1. an O vacancy in amorphous InGaZnO4 of low density (4.75 g/cm³), 168-atom sample no. 8, Fermi level at the conduction band minimum, against ½O2: DD-PBE0 (remark: a learned potential made the glass; not checked against measurements; corrected for the glass's own relaxation) formation energy at the most stable site (charge +2) 4.04 eV